MgAl2SiN4 (space group I-42m) by DD-RSH-CAM → theoretical DD-RSH-CAM minimum direct gap minus fundamental gap 0.21 eV
Ba₃Fe₂TiO₈ (space group Ama2, orthorhombic) by r²SCAN+U → modulus of rigidity 62 GPa, elastic modulus (E) 156 GPa